Computed values

Task: estimate the optB86b-vdW result for the (010) Cd3 S2 Se1 surface (Imm2) (slab thickness = 12.6 Å) (remark: doubtful: it includes the strain energy of another functional's geometry).
Answer: surface energy 0.53 J/m²

Task: estimate the PBEsol result for the (10-10) C14 HfAl2 surface (slab thickness = 4.5 Å).
Answer: surface energy 1.84 J/m²

Task: estimate the LDA (VWN) result for the (111) surface of Ni (Fm-3m) (8.1 Å film) (remark: doubtful: it includes the strain energy of another functional's geometry).
Answer: surface energy 2.49 J/m²
When Ni (Fm-3m) is measured, the mean surface energy is 1.94 J/m² (at melting point, in vacuum, zero creep).

Task: estimate the optB88-vdW result for the (110) Ba2 Te3 surface (I41md) (slab thickness = 9.4 Å) (remark: doubtful: it includes the strain energy of another functional's geometry).
Answer: surface energy 0.50 J/m²

Task: estimate the PBEsol result for the (111) L12 cerium trialuminide surface (slab thickness = 14.9 Å).
Answer: surface energy 1.31 J/m²

Q: What does r²SCAN give for the (001) Al2 Cu1 Mg1 surface (Cmcm) (slab thickness = 7.0 Å)?
A: The surface energy is 1.56 J/m².

Task: estimate the rigid-ion Morse (force field) result for the (110) B3 magnesium monoxide surface (slab thickness = 11.4 Å).
Answer: surface energy 1.28 J/m²
When MgO (Fm-3m) is measured, the mean surface energy is 1.04 J/m² (powder, smoke particles, heat of solution).

Task: estimate the LDA result for the (11-20) ordered Hf0.5Zr0.5 surface (P-6m2) (slab thickness = 9.5 Å) (remark: doubtful: it includes the strain energy of another functional's geometry).
Answer: surface energy 2.01 J/m²

Task: estimate the PBE result for the (11-20) Hf1 Mo1 N2 surface (P-6m2) (slab thickness = 8.8 Å) (remark: doubtful: it includes the strain energy of another functional's geometry).
Answer: surface energy 2.14 J/m²

Task: estimate the MACE-MPA-0 (machine-learned potential) result for the (001) B20 rhodium monogermanide surface (slab thickness = 7.3 Å).
Answer: surface energy 1.14 J/m²

Q: What does PBE give for the (100) surface of TiW4 (C2/m) (6.4 Å film) (remark: doubtful: it includes the strain energy of another functional's geometry)?
A: The surface energy is 3.53 J/m².

Task: estimate the PBEsol result for the (010) surface of PtGe2 (Pnnm) (6.2 Å film).
Answer: surface energy 1.23 J/m²